Computed values

- Na2HgSiSe4 in I-42m: r2SCAN (remark: without LO-TO splitting) highest optical phonon frequency at Γ 400 1/cm
- GaTaO4 (gallium tantalate) in F-43m, lattice parameters set to GaVO4 values: PBEsol (remark: without LO-TO splitting) highest optical phonon frequency at Γ 1224 1/cm
- CsRbLi4BiSb in Pmm2, at 4 gigapascals: PBEsol (remark: without LO-TO splitting) highest optical phonon frequency at Γ 437 1/cm
- PbLaAuSeTe2 in Cmcm: PBEsol (remark: without LO-TO splitting) highest optical phonon frequency at Γ 155 1/cm
- Sn2C in I-4m2: r2SCAN (remark: without LO-TO splitting) highest optical phonon frequency at Γ 648 1/cm
- Ba2Te2SeS in P1, biaxially strained by +1.2% in the (001) plane: HSE06 (remark: without LO-TO splitting) highest optical phonon frequency at Γ 314 1/cm
- Ir (iridium) in R-3m: PET-OMAD-S (machine-learned potential) (remark: without LO-TO splitting) highest optical phonon frequency at Γ 183 1/cm
- C2MgN2S2 in P2_1/c, lattice parameters set to C2HgN2S2 values: HSE06+D3(BJ) (remark: without LO-TO splitting) highest optical phonon frequency at Γ 2212 1/cm